barium perrhenate (BaRe2O8) (space group I-4m2) by r²SCAN → ρ 4.63 g/cm^3, formation energy with respect to competing phases 60 meV/atom, E_coh per atom 5.77 eV/atom; vs experimental value: BaRe2O8 (phase not stated): density = 5.91 g/cm³
BaSrNH (space group P21/m) by r2SCAN+rVV10 → ρ 4.74 g/cm^3, E_coh per atom 3.59 eV/atom
Tc2Pt (space group R-3m) by PBE → ρ 14.64 g/cm^3, formation energy with respect to competing phases 91 meV/atom, E_coh per atom 6.61 eV/atom, total density of states (TDOS) at EF 0.75 per eV per atom
CsCu3S2 (space group P-3m1) by r2SCAN+rVV10 → ρ 4.09 g/cm^3, formation energy with respect to competing phases 15 meV/atom, E_coh per atom 3.81 eV/atom
KZn(SO4)F (space group P63) by r²SCAN → ρ 3.00 g/cm^3, formation energy with respect to competing phases 57 meV/atom, E_coh per atom 4.12 eV/atom
Ca2Au2PbBi (space group P3m1) by r²SCAN → ρ 9.46 g/cm^3, formation energy with respect to competing phases 22 meV/atom, E_coh per atom 3.40 eV/atom, total density of states (TDOS) at EF 0.28 per eV per atom
NaLiSc2O4 (space group R-3m) by r²SCAN → ρ 3.51 g/cm^3, formation energy with respect to competing phases 24 meV/atom, E_coh per atom 5.92 eV/atom
YbAg2Si2 (space group I4/mmm) by r²SCAN → ρ 8.00 g/cm^3, formation energy with respect to competing phases -4 meV/atom, E_coh per atom 3.78 eV/atom, total density of states (TDOS) at EF 0.46 per eV per atom